Formula, Symmetry, Case, Theory, Result
TaAlAg₄, "F4̄3m, cubic", -, r²SCAN+rVV10, D(E) averaged from about 0.2 eV below to about 0.2 eV above E_F 1.085 states/eV per atom
La₂CuAg, "R3m, rhombohedral", -, mBEEF, D(E) averaged from about 0.2 eV below to about 0.2 eV above E_F 1.300 states/eV per atom; average Fermi velocity 1.823 10⁵ m/s
Sr₂RuZnO₆, "I4/m, tetragonal", -, PBEsol+SOC, D(E) averaged from about 0.2 eV below to about 0.2 eV above E_F 0.432 states/eV per atom; maximum local spin moment 1.224 μB; maximum absolute local orbital moment 0.059 μB
PbGe2, Imm2, on the lattice of SnGe2, HSE, D(E) averaged from about 0.2 eV below to about 0.2 eV above E_F 0.042 states/eV per atom
V₄Ni, "C2/m, monoclinic", +1.5% (001) biaxial strain, DFT-LDA, D(E) averaged from about 0.2 eV below to about 0.2 eV above E_F 1.095 states/eV per atom
NiCu₂Sn₄, "C2/m, monoclinic", "ε_[001] = -1%, uniaxial", r²SCAN+rVV10, D(E) averaged from about 0.2 eV below to about 0.2 eV above E_F 0.318 states/eV per atom; E(ε) − E(0) 0.613 meV per atom; uniaxial stress (tension positive) -1.171 GPa
YTiPtPd, "F4̄3m, cubic", -, BLYP, D(E) averaged from about 0.2 eV below to about 0.2 eV above E_F 1.258 states/eV per atom; average Fermi velocity 2.760 10⁵ m/s
Hf3ZrO, Pm-3m, -, DFT-LDA, D(E) averaged from about 0.2 eV below to about 0.2 eV above E_F 0.644 states/eV per atom; Voigt–Reuss–Hill shear modulus 81.45 GPa; aggregate Young's modulus Y (VRH) 208.0 GPa; C11 241.7 GPa; C12 111.8 GPa; C44 94.77 GPa
Nb₂AuC, "R3̄m, rhombohedral", +1% (101̄0) biaxial strain, DFT-LDA, "D(E) averaged from about 0.2 eV below to about 0.2 eV above E_F 0.478 states/eV per atom; average Fermi velocity 4.906 10⁵ m/s; E(ε) − E(0) 3.291 meV per atom; average in-plane normal stress (+ tensile, − compressive) 3.746 GPa"
NiAg₂In₄, "R3̄m, rhombohedral", -, r²SCAN+rVV10, D(E) averaged from about 0.2 eV below to about 0.2 eV above E_F 0.409 states/eV per atom
LaY₂Cd, "P4/mmm, tetragonal", at the lattice parameters of LaY₂In, r²SCAN+D3(BJ)-ATM, D(E) averaged from about 0.2 eV below to about 0.2 eV above E_F 1.276 states/eV per atom; average Fermi velocity 2.699 10⁵ m/s
hexagonal ZrO, "P6̄2m, hexagonal", "+1.8% shear, axes [0001] and [11̄00]", HSE, D(E) averaged from about 0.2 eV below to about 0.2 eV above E_F 0.017 states/eV per atom; E(ε) − E(0) 1.863 meV per atom; shear stress τ 2.612 GPa
NiGa, "Cmcm, orthorhombic", -, HISS, D(E) averaged from about 0.2 eV below to about 0.2 eV above E_F 0.219 states/eV per atom; average Fermi velocity 10.82 10⁵ m/s
In₃Ga₂N₄As, "R3m, rhombohedral", -, HISS, D(E) averaged from about 0.2 eV below to about 0.2 eV above E_F 0.048 states/eV per atom
MgTiRuIr, F-43m, +1% biaxial strain in the (111) plane, OFR2, "D(E) averaged from about 0.2 eV below to about 0.2 eV above E_F 0.693 states/eV per atom; average Fermi velocity 4.458 10⁵ m/s; E(ε) − E(0) 2.745 meV per atom; average in-plane normal stress (+ tensile, − compressive) 3.327 GPa"
Au2AgZn, P4/mmm, -, HISS, D(E) averaged from about 0.2 eV below to about 0.2 eV above E_F 0.233 states/eV per atom; average Fermi velocity 12.43 10⁵ m/s
MgHfAuZn, F-43m, -, r²SCAN, D(E) averaged from about 0.2 eV below to about 0.2 eV above E_F 0.347 states/eV per atom; average Fermi velocity 7.072 10⁵ m/s
MoPt₂, "Immm, orthorhombic", +1.6% (100) biaxial strain, DFT-LDA, "D(E) averaged from about 0.2 eV below to about 0.2 eV above E_F 0.620 states/eV per atom; average Fermi velocity 5.278 10⁵ m/s; E(ε) − E(0) 13.81 meV per atom; average in-plane normal stress (+ tensile, − compressive) 9.382 GPa"
Fe₂Ni₃Au, "P4/mmm, tetragonal", -, GGA-PBEsol, D(E) averaged from about 0.2 eV below to about 0.2 eV above E_F 0.818 states/eV per atom; spin polarisation near the Fermi level -58.93 %; Voigt–Reuss–Hill shear modulus 78.06 GPa; aggregate Young's modulus Y (VRH) 207.8 GPa; C11 349.4 GPa; C12 104.7 GPa
PdS₂F, "C222₁, orthorhombic", -, MS-PBEl, D(E) averaged from about 0.2 eV below to about 0.2 eV above E_F 0.360 states/eV per atom
LaRh₂Ge₂, "I4/mmm, tetragonal", -, mBEEF, D(E) averaged from about 0.2 eV below to about 0.2 eV above E_F 0.449 states/eV per atom
TiFeCoSi, "F4̄3m, cubic", +0.75% (001) biaxial strain, WC, D(E) averaged from about 0.2 eV below to about 0.2 eV above E_F 0.496 states/eV per atom; average Fermi velocity 2.187 10⁵ m/s; spin polarisation near the Fermi level 97.15 %; maximum local spin moment 0.588 μB
TaNb₄CN₄, "P3m1, trigonal", -, TPSS, D(E) averaged from about 0.2 eV below to about 0.2 eV above E_F 0.306 states/eV per atom
Ga₄P₃As, "R3̄m, rhombohedral", at the lattice parameters of In₄P₃As, HSE12s, D(E) averaged from about 0.2 eV below to about 0.2 eV above E_F 0.428 states/eV per atom
VNi, P21/m, -1.6% uniaxial strain along [010], GGA-PBEsol, D(E) averaged from about 0.2 eV below to about 0.2 eV above E_F 1.218 states/eV per atom; average Fermi velocity 2.494 10⁵ m/s; E(ε) − E(0) 2.892 meV per atom; uniaxial stress (tension positive) -5.126 GPa
Hf5Pt3, P-4m2, +3% uniaxial strain along [001], optPBE-vdW, D(E) averaged from about 0.2 eV below to about 0.2 eV above E_F 0.756 states/eV per atom; E(ε) − E(0) 13.35 meV per atom; uniaxial stress (tension positive) 7.179 GPa
TaMoAs₂, "Imm2, orthorhombic", +1% (100) biaxial strain, GGA-PBEsol, "D(E) averaged from about 0.2 eV below to about 0.2 eV above E_F 0.372 states/eV per atom; average Fermi velocity 4.596 10⁵ m/s; directionally averaged bare plasma frequency 3.655 eV; ρ × λ (directional average) 18.34 10⁻¹⁶ Ω m²; E(ε) − E(0) 3.105 meV per atom; average in-plane normal stress (+ tensile, − compressive) 2.970 GPa"
Zr₂PdZn₃In₂, "P4̄m2, tetragonal", -, r²SCAN, D(E) averaged from about 0.2 eV below to about 0.2 eV above E_F 0.418 states/eV per atom
Ni₃In, "I4/mmm, tetragonal", -, WC, D(E) averaged from about 0.2 eV below to about 0.2 eV above E_F 1.384 states/eV per atom; average Fermi velocity 1.841 10⁵ m/s
NbTi2C2N, P3m1, on the lattice of HfTi2C2N, SCAN, D(E) averaged from about 0.2 eV below to about 0.2 eV above E_F 0.325 states/eV per atom
TaRh, "P4/mmm, tetragonal", at the lattice parameters of TaPt, WC, D(E) averaged from about 0.2 eV below to about 0.2 eV above E_F 0.858 states/eV per atom; average Fermi velocity 6.071 10⁵ m/s
Zn₃InO₄, "I4̄2m, tetragonal", -, DFT-LDA, D(E) averaged from about 0.2 eV below to about 0.2 eV above E_F 0.143 states/eV per atom